DFT results

At the r2SCAN level, the (111) surface of Mo [Im-3m] (6.3 Å film) shows a density of states within about 0.2 eV of the Fermi level of 1.016 states/eV per atom. At the PBE level, the (11-20) surface of Ti2NBr [P-6m2] (4.6 Å film) shows a density of states within about 0.2 eV of the Fermi level of 0.908 states/eV per atom. According to PBE+D3(BJ), a (101)-oriented slab of AgO (thickness ≈ 8 Å) has a density of states within about 0.2 eV of the Fermi level of 0.567 states/eV per atom. According to PBEsol, B27 TiSi(0 0 1) (d_slab = 12.5 Å) has a density of states within about 0.2 eV of the Fermi level of 0.805 states/eV per atom. According to rev-vdW-DF2, a (11-20)-oriented slab of ZrB2 (approximately 8 Å thick, with Sc on the outermost Zr sites) has a density of states within about 0.2 eV of the Fermi level of 0.410 states/eV per atom. According to LDA, Ni3Ga2Sb2(1 1 0) [#12] (d_slab = 10.9 Å) has a density of states within about 0.2 eV of the Fermi level of 0.485 states/eV per atom. At the PBE+rVV10L level, LaRu2P2 [#139] shows a density of states within about 0.2 eV of the Fermi level of 0.495 states/eV per atom. According to LDA, the (110) surface of Ta [Im-3m] (7.0 Å film) has a density of states within about 0.2 eV of the Fermi level of 1.257 states/eV per atom. At the PBEsol level, the (010) surface of GeSiP2 [Cm] (5.2 Å film) shows a density of states within about 0.2 eV of the Fermi level of 0.493 states/eV per atom. According to PBE+D3(BJ), a sheet of SbVSe4 [P2/m] (1 layer) (remark: doubtful: the cell's symmetry or starting geometry may have kept it from a lower structure) has a density of states within about 0.2 eV of the Fermi level of 0.637 states/eV per atom, a spin polarisation near the Fermi level of 34.70 % and a largest spin moment on one atom of 0.989 μB. According to r2SCAN, the (010) surface of LaNiC2 [Amm2] (4.6 Å film) has a density of states within about 0.2 eV of the Fermi level of 0.721 states/eV per atom. According to r2SCAN, the (110) surface of Ru2PtNi [P4mm] (7.6 Å film) has a density of states within about 0.2 eV of the Fermi level of 1.283 states/eV per atom. According to PBE, a (0001)-oriented slab of AuAg3 (approximately 7 Å thick, with In on the outermost Ag sites) (remark: doubtful) has a density of states within about 0.2 eV of the Fermi level of 0.420 states/eV per atom. At the PBE level, TiAu2(0 0 1) [#139] (d_slab = 8.5 Å) shows a density of states within about 0.2 eV of the Fermi level of 1.145 states/eV per atom, a spin polarisation near the Fermi level of 21.32 % and a largest spin moment on one atom of 0.546 μB. At the PBEsol level, WAlN2(11-20) [#156] (d_slab = 8.9 Å) shows a density of states within about 0.2 eV of the Fermi level of 0.283 states/eV per atom. According to PBE, Zr2CN [R-3m] has a density of states within about 0.2 eV of the Fermi level of 0.254 states/eV per atom and a mean Fermi velocity of 8.089 10⁵ m/s. According to PBE, the (111) surface of fluorite-type CoSi2 [Fm-3m] (15.3 Å film) has a density of states within about 0.2 eV of the Fermi level of 0.467 states/eV per atom. According to LDA, SnGe [#51] has a density of states within about 0.2 eV of the Fermi level of 0.062 states/eV per atom. According to PBE, fct FePt(1 1 0) (d_slab = 9.5 Å) has a density of states within about 0.2 eV of the Fermi level of 0.895 states/eV per atom and a largest spin moment on one atom of 3.033 μB. At the PBE level, Ti(1 1 0) [#225] (d_slab = 17.2 Å) shows a density of states within about 0.2 eV of the Fermi level of 1.605 states/eV per atom. According to r2SCAN+D3(BJ), the (100) surface of GaSb [I-4m2] (8.2 Å film) has a density of states within about 0.2 eV of the Fermi level of 0.387 states/eV per atom. According to optB88-vdW, the (111) surface of Rb2SbCl6 [Fm-3m] (17.5 Å film) has a density of states within about 0.2 eV of the Fermi level of 0.398 states/eV per atom. According to PBE, Si3CGe2(11-20) [#156] (d_slab = 7.3 Å) has a density of states within about 0.2 eV of the Fermi level of 0.227 states/eV per atom. According to LDA, FeB4(0 1 0) [#58] (d_slab = 7.9 Å) (remark: doubtful) has a density of states within about 0.2 eV of the Fermi level of 0.363 states/eV per atom. At the PBEsol level, K2RhF6 [#164] shows a density of states within about 0.2 eV of the Fermi level of 0.786 states/eV per atom, a spin polarisation near the Fermi level of -97.68 % and a largest spin moment on one atom of 0.527 μB. According to LDA, NaCl-type GdSb(0 0 1) (d_slab = 12.2 Å) (remark: doubtful) has a density of states within about 0.2 eV of the Fermi level of 0.198 states/eV per atom and a spin polarisation near the Fermi level of -13.90 %. According to PBE, a (010)-oriented slab of WMoSi4 (~8 Å thick ({001} of the parent tetragonal lattice), outermost Si replaced by Ge) (remark: doubtful) has a density of states within about 0.2 eV of the Fermi level of 0.587 states/eV per atom. According to PW91, In2GaTe3 [#71] has a density of states within about 0.2 eV of the Fermi level of 0.443 states/eV per atom. At the PBE level, PtSeTe [P3m1] shows a density of states within about 0.2 eV of the Fermi level of 0.322 states/eV per atom. According to PBEsol, alpha-NbPd3 has a density of states within about 0.2 eV of the Fermi level of 0.465 states/eV per atom and a mean Fermi velocity of 4.595 10⁵ m/s. At the PBE level, hcp Ni(0001) [#194] (d_slab = 4.1 Å) shows a density of states within about 0.2 eV of the Fermi level of 1.885 states/eV per atom, a spin polarisation near the Fermi level of -80.36 % and a largest spin moment on one atom of 0.729 μB. According to PBE, Ti2CSi [#11] has a density of states within about 0.2 eV of the Fermi level of 0.521 states/eV per atom.